Simulation summary

Calculations on MgF2 (space group P42/mnm) (rutile-type structure, in shear on (001) along [010], other stresses relaxed) with r2SCAN (remark: this method missed its lab check) yield a normalized ideal shear strength τ_max/G of 0.291.